Q: What does PBEsol give for the (100) facet of tetragonal AgTiHf (space group I4mm) (4.6 Å film)?
A: The calculated band gap E_g is 0.0 eV.

Task: estimate the LDA result for the (0001) surface of rhombohedral Sb (space group R-3m) (18.4 Å film).
Answer: electron work function 4.6 eV
In experiments on Sb (R-3m), the work function is 4.55 eV (polycrystal, preferred literature value).

Task: estimate the r2SCAN result for the (11-20) facet of rhombohedral ordered PbS0.5Se0.5 (space group R-3m) (8.6 Å film).
Answer: γ_surf 0.3 J m⁻²

Q: What does LDA give for boron substituting for carbon (BC) (site 3 of 6) in trigonal NbSi5C6 (space group P3m1) (16.7% B)?
A: The electronic density of states near the Fermi level (within about 0.4 eV) is 0.092 states/eV per atom.

Task: estimate the GFN1-xTB (tight binding) result for 3R-WSe2.
Answer: calculated band gap E_g 1.3 eV
Experimentally, WSe2 (2H) has a band gap of 1.2 eV (bulk).

Q: What does LDA give for nickel substituting for silver (NiAg) (site 1 of 3) in monoclinic Sn2Cu3Ag3 (space group Pm) (16.7% Ni)?
A: The electronic density of states near the Fermi level (within about 0.4 eV) is 0.280 states/eV per atom.

Task: estimate the PBEsol result for the (100) surface of TiGeSb (space group P4/nmm) (3.7 Å film).
Answer: electronic density of states near the Fermi level (within about 0.2 eV) 0.866 states/eV per atom

Q: What does PBE give for the (010) facet of orthorhombic ordered Ge0.5Si0.5O2 (space group Cmmm) (12.3 Å film)?
A: The ionisation energy is 7.9 eV.

Task: estimate the PBE result for the (110) facet of tetragonal ordered Al0.5Ga0.5As (space group P4/mmm) (8.0 Å film).
Answer: calculated band gap E_g 0.0 eV

Q: What does PBEsol give for orthorhombic VPb2YO6 (space group Amm2)?
A: The lowest zone-center optical phonon frequency (negative if imaginary) is 47.62 1/cm.

Q: What does LDA give for chlorine substituting for oxygen (ClO) (next to 4 Y) in trigonal YLaO3 (space group P-3m1) (1 in 18)?
A: The unit cell dimension a is 3.817 Å, the lattice constant c is 11.70 Å, the average distance from the impurity site to the 4 nearest atoms is 2.592 Å and the volumetric strain based on volume per atom is 3.839 %.

Q: What does LAK give for a 2D slab of ScGeBiTe4 (remark: doubtful)?
A: The E_vac − E_CBM is 4.9 eV.